Calculated properties

Formula & Symmetry & Functional & Mean atomic volume [Å³ per atom] \\
\hline
Ba₂GeO₄ & #70 & SevenNet-l3i5 (machine-learned potential) & 19.3 \\